Simulation summary

Formula & Symmetry & System & Theory & Result \\
\hline
xenotime-type HoAsO$_4$ & - & (100) facet, 10.6 Å thin film & GGA-PBEsol & average nearest-neighbour interatomic distance 1.793 Å; film thickness t from the outermost nuclear positions 9.601 Å; shortest nearest-neighbor distance 1.673 Å \\
cubic Nb$_4$SbSe$_8$ & F$\bar{4}$3m, cubic & (001) facet, 10.6 Å thin film & r²SCAN & average nearest-neighbour interatomic distance 2.576 Å; film thickness t from the outermost nuclear positions 8.593 Å; shortest nearest-neighbor distance 2.453 Å \\
trigonal SbSe$_2$ & P$\bar{3}$m1, trigonal & two-dimensional crystal, N = 3 layers & r2SCAN+D3(BJ) & average nearest-neighbour interatomic distance 2.770 Å; thickness d from the bottommost to the topmost atom 15.83 Å; mean interlayer spacing ⟨d⟩ 6.252 Å \\
tetragonal Ca$_3$Ag$_2$Zn & P4/mmm, tetragonal & (110) facet, 5.1 Å thin film & r²SCAN & average nearest-neighbour interatomic distance 2.987 Å; film thickness t from the outermost nuclear positions 2.928 Å; shortest nearest-neighbor distance 2.977 Å \\
orthorhombic Ta$_3$Nb$_2$Fe & Cmmm, orthorhombic & (100) facet, 9.0 Å thin film & r²SCAN & average nearest-neighbour interatomic distance 2.719 Å; film thickness t from the outermost nuclear positions 6.889 Å; shortest nearest-neighbor distance 2.562 Å \\
hexagonal Hf$_2$CBi & P6$_3$/mmc, hexagonal & (11$\bar{2}$0) facet, 5.1 Å thin film & r²SCAN & average nearest-neighbour interatomic distance 2.395 Å; film thickness t from the outermost nuclear positions 4.298 Å; shortest nearest-neighbor distance 2.153 Å \\
tetragonal ordered W$_{1.5}$Mo$_{0.5}$Cr & P4/mmm, tetragonal & (101) facet, 11.6 Å thin film & r²SCAN & average nearest-neighbour interatomic distance 2.559 Å; film thickness t from the outermost nuclear positions 10.23 Å; shortest nearest-neighbor distance 2.462 Å \\
cubic ScIrCoSn & F$\bar{4}$3m, cubic & (110) facet, 6.7 Å thin film & r²SCAN & average nearest-neighbour interatomic distance 2.662 Å; film thickness t from the outermost nuclear positions 4.721 Å; shortest nearest-neighbor distance 2.576 Å \\